Calculated properties

| compound | space group | case | observed | method | remark | result |
|---|---|---|---|---|---|---|
| orthorhombic ScZr4In | Cmmm | - | - | r2SCAN | - | density of states N(E) averaged over approximately EF ± 0.2 eV 1.062 states/eV per atom; G_VRH 36.25 GPa; aggregate Young's modulus Y (VRH) 94.76 GPa; Voigt-Reuss-Hill Poisson ratio ν_VRH 0.307; longitudinal wave speed cL in a polycrystal 4.544 km s⁻¹; polycrystalline transverse sound velocity 2.397 km s⁻¹ |
| rhombohedral KNa2Ag3SbP | R3m | - | - | r2SCAN | - | theoretical density 4.629 g/cc; average nearest-neighbor distance 2.809 Å; a-axis length 5.743 Å; c-axis length 21.16 Å; average distance from the Ag site to the atoms in its nearest-neighbour shell 2.465 Å |
| 2H-NbSe2 | - | +4.5% shear, axes [1-100] and [0001] | unstrained NbSe2 (P63/mmc): band gap = 0 eV (a metal, no gap) | vdW-DF-cx | - | calculated Eg 0.0 eV |
| Cs2HgSe | Fm-3m | - | - | PET-MAD-S 1.6 (machine-learned potential) | - | softest optical mode frequency at q = 0 (negative if unstable) 36.41 1/cm |
| orthorhombic MgP2 | Pna2_1 | - | - | r2SCAN | - | formation energy from the elements -0.5 eV atom⁻¹ |
| tetragonal Ta3Cr5 | P4/mmm | - | - | PBEsol | - | mean atomic volume 14 Å^3/atom |
| NiAs-type NbS | P63/mmc | +1.5% biaxial strain in the (10-10) plane | - | vdW-DF3-opt1 | without LO-TO splitting | ω_max(Γ) 375 1/cm |
| tetragonal Nb2S | P4/nmm | - | - | BEEF-vdW | - | density of states N(E) averaged over approximately EF ± 0.2 eV 0.701 states/eV per atom |
| orthorhombic Ti6Mn3Tl2In | Cmmm | - | - | rSCAN | doubtful: it includes the strain energy of another functional's geometry | formation energy from the elements -0.1 eV atom⁻¹ |
| SrCaAuAl | Amm2 | - | - | HSE12 | - | density of states N(E) averaged over approximately EF ± 0.2 eV 0.642 states/eV per atom; mean carrier speed at the Fermi energy 5.364 10⁵ m/s |
| monoclinic RbNaGe2H6 | Pm | - | - | r2SCAN | - | softest optical mode frequency at q = 0 (negative if unstable) 57.66 1/cm; average ε∞ 3.356; orientationally averaged refractive index in the long-wavelength limit 1.832 |
| Mn2PtPd | P4/mmm | - | - | HSE06 | not the ground state | net spin moment 2.3 μ_B/atom |
| TaPt8 | I4/mmm | -0.8% uniaxial strain along [100] | - | r2SCAN | - | softest optical mode frequency at q = 0 (negative if unstable) 89.21 1/cm |
| orthorhombic NbVO5 | Pnma | - | - | HISS | - | calculated Eg (direct) 4.141 eV |
| trigonal RbYTe2 | P-3m1 | - | - | SG4 | without LO-TO splitting | ω_max(Γ) 185 1/cm |
| Ga2Ge2O7 | C2/m | - | - | LDA | - | mean atomic volume 11 Å^3/atom |